Lu-doped wurtzite Al0.67Sc0.33N with Lu on 12.5% of cation sites, stress-free, one quasi-random Al26Sc16Lu6N48 cell, lowest unconstrained path found for polarization reversal in 48 formula units / r2SCAN+rVV10 (remark: not checked against measurements) / switching barrier 51.5 meV per formula unit
wurtzite GaN doped with Ca on 12.5% of cation sites and charge-compensated by vacancies on 4.17% of the N sites, stress-free, one quasi-random Ga42Ca6N46 cell, lowest unconstrained path found for polarization reversal in 48 formula units / LDA (remark: not checked against measurements) / switching barrier 74.9 meV per formula unit
polar orthorhombic (Pca21) ZrO2 with Bi on 18.8% of the cation sites and compensating vacancies on 4.69% of the O sites, stress-free, one quasi-random Zr26Bi6O61 cell, uniform polarization reversal with oxygen crossing the cation planes, through Pbcm / r2SCAN (remark: not checked against measurements; a more distorted form of the stress-free polar phase is lower) / switching barrier 159.3 meV per formula unit / energy of the reversed state relative to the start, with the dopants left in place 52.3 meV per formula unit / spontaneous polarization (half the charge switched along c) 68.4 μC/cm²
Y-doped wurtzite GaN with Y on 25% of cation sites, stress-free, one quasi-random Ga36Y12N48 cell, uniform polarization reversal through the layered hexagonal structure / r2SCAN+rVV10 (remark: not checked against measurements) / switching barrier 311.0 meV per formula unit / energy of the reversed state relative to the start, with the dopants left in place 9.7 meV per formula unit
polar orthorhombic (Pca21) Hf0.5Zr0.5O2 with Si on 6.25% of the cation sites, (001) film at -3% biaxial strain, one quasi-random Hf15Zr15Si2O64 cell, uniform polarization reversal with oxygen crossing the cation planes, through Pbcm / r2SCAN (remark: not checked against measurements) / switching barrier 147.6 meV per formula unit / energy of the reversed state relative to the start, with the dopants left in place 12.8 meV per formula unit / spontaneous polarization (half the charge switched along c) 74.7 μC/cm²
Ge-doped polar orthorhombic (Pca2_1) Hf0.5Zr0.5O2 with Ge on 6.25% of the cation sites and uncompensated vacancies on 1.56% of the O sites, stress-free, one quasi-random Hf15Zr15Ge2O63 cell, uniform polarization reversal through the tetragonal structure / r2SCAN+rVV10 (remark: not checked against measurements; the tetragonal structure is distorted) / switching barrier 37.0 meV per formula unit / energy of the reversed state relative to the start, with the dopants left in place 23.1 meV per formula unit / spontaneous polarization (half the charge switched along c) 43.8 μC/cm²
magnesium-doped HfO2 in the polar Pca2_1 phase, Mg on 3.12% of cation sites with compensating V_O on 1.56% of O sites, (111) film at -3% biaxial strain, one quasi-random Hf31MgO63 cell, uniform polarization reversal with oxygen crossing the cation planes, through Pbcm / PBEsol (remark: not checked against measurements) / switching barrier 138.9 meV per formula unit / energy of the reversed state relative to the start, with the dopants left in place 1.0 meV per formula unit / spontaneous polarization (half the charge switched along c) 65.3 μC/cm²
ZrO2 (polar orthorhombic, No. 29) doped with Ga and Ta on 6.25% and 6.25% of the cation sites respectively, stress-free, one quasi-random Zr28Ga2Ta2O64 cell, lowest unconstrained path found for polarization reversal in 32 formula units / r2SCAN (remark: not checked against measurements) / switching barrier 12.3 meV per formula unit
Lu-doped wurtzite Ga0.75Sc0.25N with Lu on 8.33% of cation sites, stress-free, one quasi-random Ga32Sc12Lu4N48 cell, lowest unconstrained path found for polarization reversal in 48 formula units / HSE06 on r2SCAN+rVV10 geometries (remark: not checked against measurements) / switching barrier 75.5 meV per formula unit
B-doped wurtzite GaN with B on 16.7% of cation sites, stress-free, one quasi-random Ga40B8N48 cell, uniform polarization reversal through the layered hexagonal structure / LDA (remark: not checked against measurements) / switching barrier 415.8 meV per formula unit / energy of the reversed state relative to the start, with the dopants left in place 2.5 meV per formula unit
cobalt-doped HfO2 in the polar Pca2_1 phase, Co on 3.12% of cation sites with compensating V_O on 1.56% of O sites, stress-free, one quasi-random Hf31CoO63 cell, uniform polarization reversal with oxygen crossing the cation planes, through Pbcm / LDA (remark: not checked against measurements) / switching barrier 155.0 meV per formula unit / energy of the reversed state relative to the start, with the dopants left in place 0.0 meV per formula unit / spontaneous polarization (half the charge switched along c) 66.4 μC/cm²
gallium-doped Hf0.5Zr0.5O2 in the polar Pca2_1 phase, Ga on 6.25% of cation sites with compensating V_O on 1.56% of O sites, (111) film at -1% biaxial strain, one quasi-random Hf15Zr15Ga2O63 cell, lowest unconstrained path found for polarization reversal in 32 formula units / r2SCAN+rVV10 (remark: not checked against measurements) / switching barrier 23.4 meV per formula unit
polar orthorhombic (Pca21) HfO2 with Ti on 6.25% of the cation sites, (111) film at -3% biaxial strain, one quasi-random Hf30Ti2O64 cell, lowest unconstrained path found for polarization reversal in 32 formula units / HSE06 on r2SCAN+rVV10 geometries (remark: not checked against measurements; the path passes a structure below both polar states) / switching barrier 18.5 meV per formula unit
polar orthorhombic (Pca21) HfO2, (001) film at +2% biaxial strain, uniform polarization reversal with the polar and spacer layers swapping roles / LDA (remark: not checked against measurements) / switching barrier 44.0 meV per formula unit / spontaneous polarization (half the charge switched along c) 50.6 μC/cm²
Mg-doped wurtzite ZnO with Mg on 66.7% of cation sites, (0001) film at +2% biaxial strain, one quasi-random Mg32Zn16O48 cell, lowest unconstrained path found for polarization reversal in 48 formula units / LDA (remark: not checked against measurements; its saddle is one of uniform reversal) / switching barrier 29.9 meV per formula unit
polar orthorhombic (Pca21) HfO2 with Nb on 6.25% of the cation sites and N on 3.12% of the anion sites, stress-free, one quasi-random Hf30Nb2O62N2 cell, lowest unconstrained path found for polarization reversal in 32 formula units / LDA (remark: not checked against measurements) / switching barrier 59.4 meV per formula unit
wurtzite AlN doped with O (12.5% of anion sites), charge-compensated by cation vacancies (4.17% of cation sites), stress-free, Al46N42O6 cell, lowest unconstrained path found for polarization reversal in 48 formula units / r2SCAN (remark: not checked against measurements) / switching barrier 76.4 meV per formula unit
HfO2 (polar orthorhombic, Pca2_1) co-doped with Al on 6.25% and Ce on 3.12% of cation sites, with charge-compensating vacancies on 1.56% of the O sublattice, stress-free, one quasi-random Hf29Al2CeO63 cell, uniform polarization reversal with the polar and spacer layers swapping roles / PBEsol (remark: not checked against measurements; another path to the same state is lower) / switching barrier 75.1 meV per formula unit
yttrium-doped ZrO2 in the polar Pca2_1 phase, Y on 6.25% of cation sites with compensating V_O on 1.56% of O sites, (111) film at 0% biaxial strain, one quasi-random Zr30Y2O63 cell, uniform polarization reversal through the tetragonal structure / r2SCAN+rVV10 (remark: not checked against measurements) / switching barrier 32.2 meV per formula unit / energy of the reversed state relative to the start, with the dopants left in place 14.3 meV per formula unit / spontaneous polarization (half the charge switched along c) 48.0 μC/cm² / spontaneous polarization (normal to the film) 27.9 μC/cm²
polar orthorhombic (Pca21) ZrO2 with Sc on 3.12% of the cation sites and Ta on 3.12% of the cation sites, stress-free, one quasi-random Zr30ScTaO64 cell, uniform polarization reversal with oxygen crossing the cation planes, through Pbcm / LDA (remark: not checked against measurements) / switching barrier 131.4 meV per formula unit / energy of the reversed state relative to the start, with the dopants left in place -0.2 meV per formula unit / spontaneous polarization (half the charge switched along c) 66.4 μC/cm²
wurtzite Al0.67Sc0.33N with B on 8.33% of the cation sites, (0001) film at -3% biaxial strain, one quasi-random Al28Sc16B4N48 cell, lowest unconstrained path found for polarization reversal in 48 formula units / r2SCAN+rVV10 (remark: not checked against measurements) / switching barrier 39.4 meV per formula unit
polar orthorhombic (Pca21) ZrO2 with Gd on 6.25% of the cation sites and compensating vacancies on 1.56% of the O sites, (001) film at +1% biaxial strain, one quasi-random Zr30Gd2O63 cell, uniform polarization reversal with oxygen crossing the cation planes, through Pbcm / r2SCAN+rVV10 (remark: not checked against measurements) / switching barrier 149.1 meV per formula unit / energy of the reversed state relative to the start, with the dopants left in place 15.1 meV per formula unit / spontaneous polarization (half the charge switched along c) 68.4 μC/cm²
polar orthorhombic (Pca21) ZrO2, (001) film at +1% biaxial strain, uniform polarization reversal with oxygen crossing the cation planes, through Pbcm / RPA@r2SCAN on r2SCAN+rVV10 geometries (remark: not checked against measurements) / switching barrier 145.6 meV per formula unit
polar orthorhombic (Pca21) Hf0.5Zr0.5O2 with Y on 6.25% of the cation sites and compensating vacancies on 1.56% of the O sites, (111) film at +3% biaxial strain, one quasi-random Hf15Zr15Y2O63 cell, lowest unconstrained path found for polarization reversal in 32 formula units / r2SCAN+rVV10 (remark: not checked against measurements) / switching barrier 5.4 meV per formula unit
Hf0.5Zr0.5O2 in the polar orthorhombic Pca2_1 phase, (111) film at -2% biaxial strain, one quasi-random Hf16Zr16O64 cell, uniform polarization reversal with the polar and spacer layers swapping roles / LDA (remark: not checked against measurements) / switching barrier 46.1 meV per formula unit / spontaneous polarization (half the charge switched along c) 60.3 μC/cm²
polar orthorhombic (Pca21) ZrO2 with Ce on 6.25% of the cation sites, (111) film at -2% biaxial strain, one quasi-random Zr30Ce2O64 cell, uniform polarization reversal with the polar and spacer layers swapping roles / HSE06 on r2SCAN+rVV10 geometries (remark: not checked against measurements) / switching barrier 18.4 meV per formula unit
polar orthorhombic (Pca21) ZrO2 with Mg on 3.12% of the cation sites and compensating vacancies on 1.56% of the O sites, (111) film at +2% biaxial strain, one quasi-random Zr31MgO63 cell, uniform polarization reversal through the tetragonal structure / PBEsol (remark: not checked against measurements) / switching barrier 20.0 meV per formula unit / energy of the reversed state relative to the start, with the dopants left in place 4.5 meV per formula unit / spontaneous polarization (half the charge switched along c) 44.1 μC/cm²
Mg-doped wurtzite ZnO with Mg on 16.7% of cation sites, (0001) film at +3% biaxial strain, one quasi-random Zn40Mg8O48 cell, uniform polarization reversal through the layered hexagonal structure / PBEsol (remark: not checked against measurements) / switching barrier 91.4 meV per formula unit / energy of the reversed state relative to the start, with the dopants left in place -0.1 meV per formula unit
Ga-doped wurtzite AlN with Ga on 83.3% of cation sites, stress-free, one quasi-random Ga40Al8N48 cell, lowest unconstrained path found for polarization reversal in 48 formula units / r2SCAN+rVV10 (remark: not checked against measurements) / switching barrier 117.0 meV per formula unit
w-GaN:(Be,O) with Be substituting 8.33% of cations and O substituting 8.33% of anions, stress-free, one quasi-random Ga44Be4N44O4 cell, uniform polarization reversal through the layered hexagonal structure / HSE06 on r2SCAN+rVV10 geometries (remark: not checked against measurements) / switching barrier 436.9 meV per formula unit
B-doped wurtzite Al0.75Sc0.25N with B on 2.08% of cation sites, stress-free, one quasi-random Al35Sc12BN48 cell, uniform polarization reversal through the layered hexagonal structure / HSE06 on r2SCAN+rVV10 geometries (remark: not checked against measurements) / switching barrier 118.2 meV per formula unit
wurtzite ZnO with Sr on 33.3% of the cation sites, stress-free, one quasi-random Zn32Sr16O48 cell, lowest unconstrained path found for polarization reversal in 48 formula units / LDA (remark: not checked against measurements; the path passes a structure below both polar states) / switching barrier 10.1 meV per formula unit